First-principles data

trigonal Ta3Mo18Tc4S47 (P3, trigonal)
functional: r2SCAN+rVV10
density ρ: 5.35 g/cc
energy above the convex hull of competing phases: 46 meV atom⁻¹
cohesive energy per atom: 5.18 eV/atom

tetragonal LuBiO4 (I41/amd, tetragonal)
functional: r2SCAN+rVV10
density ρ: 8.40 g/cc
cohesive energy per atom: 5.11 eV/atom

cubic TcSb (P213, cubic)
functional: r²SCAN
density ρ: 10.10 g/cc
energy above the convex hull of competing phases: 191 meV atom⁻¹
cohesive energy per atom: 4.28 eV/atom

trigonal Ta2Nb2InC2 (P-3m1, trigonal), no spin
functional: r²SCAN
density ρ: 10.93 g/cc
cohesive energy per atom: 7.20 eV/atom
N(E_F): 0.341 per eV per atom